Computed values

Crystal, Symmetry, Method, Volume [Å³ per atom]
ZrLiCsBr6, P-31c, r²SCAN+rVV10, 36.9
In3Zn, Pnma, DFT-r2SCAN, 23.6
Sc6As2TeS3, C2/m, DFT-r2SCAN, 19.9
BaGeSi, P213, DFT-r2SCAN, 26.7